Task: estimate the DFT (PBE) result for the (11-20) In2CTe surface (space group R3m) (5.9 Å thick).
Answer: calculated E_gap 0.31 eV

Task: estimate the HSE06@PBE result for the (010) SnGeO4 surface (space group P21/c) (9.4 Å thick).
Answer: calculated E_gap 3.08 eV

Task: estimate the DFT (PBEsol) result for an As substitutional on Si (next to 1 Ge, 4 Si, 3 V and 2 W) in W3VGe2Si6 (space group C2/m) (1-in-18 replacement).
Answer: unit-cell edge length a 7.904 Å, cell parameter along the b axis 4.552 Å, c-axis length 9.093 Å, avg. dopant–NN distance (10 neighbors) 2.653 Å and change in average atomic volume 0.481 %

Q: What does DFT (PBE) give for a F substitutional on O (site 1 of 4) in SnTi2Sr3O9 (space group P4/mmm) (1-in-18 replacement)?
A: The unit-cell edge length a is 3.993 Å, the c-axis length is 12.19 Å, the avg. dopant–NN distance (2 neighbors) is 2.204 Å and the change in average atomic volume is 1.376 %.

Task: estimate the PET-OMat-S (machine-learned potential) result for LaIrCd (space group P-62m).
Answer: formation enthalpy -0.54 eV/atom

Task: estimate the SevenNet-0 (machine-learned potential) result for Cu2ClBr (space group Pmc21).
Answer: Voigt–Reuss–Hill shear modulus 11.32 GPa and E_VRH 31.85 GPa

Q: What does revPBE give for Ga3Ir (space group P42/mnm)?
A: The N(E) within ~0.4 eV of EF is 0.262 states/eV per atom.

Task: estimate the SevenNet-0 (machine-learned potential) result for a Cl substitutional on O (next to 3 Mg and 3 Zn) in ZnMgO2 (space group C2/m) (1-in-16 replacement).
Answer: substitutional energy 4.05 eV